ZrTi5C6 (space group C2/m), N substituting for C (site 1 of 2), 1 in 18 / OFR2 / DOS near E<sub>F</sub> (about ±0.4 eV) 0.165 states/eV per atom
Ta2WVS8 (space group P-6m2), Bi substituting for Ta, 1 in 6 / HSE06+D3(BJ) (remark: doubtful) / total magnetic moment per cell 5.995 μ_B
YPt<sub>2</sub>GaGe (space group P4/nmm) / BEEF-vdW / computed bandgap energy 0.00 eV
Li<sub>2</sub>NiO<sub>6</sub>I (space group R3) / DFT (r2SCAN) (remark: doubtful) / DOS near E<sub>F</sub> (about ±0.4 eV) 0.406 states/eV per atom / DOS spin polarization near E<sub>F</sub> -9.51 %
InGaAlAs<sub>3</sub> (space group C2), neutral point defect In<sub>Ga</sub> (site 1 of 2), calculated in a cell of 36 atoms / SCAN0 / computed widest band gap in the vicinity of the Fermi level 2.192 eV / computed E<sub>LUMO</sub> − E<sub>HOMO</sub> 2.192 eV
TiCoAl<sub>2</sub> (space group P4/mmm), neutral point defect V<sub>Al</sub>, vs. pure elements, 32 atoms/cell / DFT-LDA (remark: doubtful: it includes the strain energy of another functional's geometry) / E<sub>f</sub> 3.54 eV
FeIr<sub>2</sub>Zn (space group P4/mmm), point defect In<sub>Zn</sub>, 1 of 8 replaced / DFT (r2SCAN) (remark: doubtful: it includes the strain energy of another functional's geometry) / energy of substitution 0.30 eV
HfTi<sub>3</sub>N (space group Amm2) / r2SCAN+rVV10+SOC (remark: doubtful: the cell and its end members may not have kept one structure) / enthalpy of mixing ΔH<sub>mix</sub> from the Cmmm end members Ti<sub>4</sub>N and Hf<sub>4</sub>N 33.17 meV/atom
Al<sub>6</sub>C<sub>3</sub>N<sub>2</sub> (space group R-3m), point defect Mo<sub>Al</sub> (next to 3 C), 1 of 18 replaced / DFT (r2SCAN) (remark: doubtful: the moment doesn't fit the electron count, so bands are partly filled on this k-mesh) / computed widest band gap in the vicinity of the Fermi level 1.238 eV / computed E<sub>LUMO</sub> − E<sub>HOMO</sub> 0.000 eV
MgMn<sub>2</sub>P<sub>2</sub>O<sub>8</sub>F<sub>2</sub> (space group P1) / r2SCAN+rVV10 / maximum local spin moment 3.747 μ_B
ReGa3 (space group P42/mnm), (100) surface, 12.9 Å film / DFT (PBEsol) / mean nearest-neighbour distance 2.491 angstrom / vertical distance between the film's topmost and bottommost nuclei 11.81 angstrom / minimum interatomic distance 2.333 angstrom
Mg<sub>8</sub>La, (110) slab, t<sub>film</sub> ≈ 14 Å, surface ∥ parent {100}_cubic, outermost Mg → Ca / DFT (r2SCAN) / computed bandgap energy 0.00 eV
Fe<sub>2</sub>SSe (space group P4mm), neutral point defect V<sub>Se</sub>, calculated in a cell of 32 atoms / PBEsol+DMFT / largest persistent d-electron local moment in the paramagnet 1.773 μ_B / largest instantaneous d-shell magnetic moment 2.370 μ_B
AlB2-type zirconium diboride, point defect W<sub>Zr</sub>, 1 of 8 replaced / r2SCAN+SOC / energy of substitution 2.92 eV
NpAl<sub>4</sub> (space group Imma), point defect In<sub>Al</sub> (11-fold site), dopant: In, 12.5% / AM05 (remark: not the ground state) / DOS near E<sub>F</sub> (about ±0.4 eV) 1.513 states/eV per atom / DOS spin polarization near E<sub>F</sub> 68.64 % / total magnetic moment per cell 8.104 μ_B / maximum local spin moment 3.642 μ_B
CdAg<sub>5</sub>Al<sub>10</sub> (space group Cm), far configuration / WC / DOS near E<sub>F</sub> (about ±0.4 eV) 0.343 states/eV per atom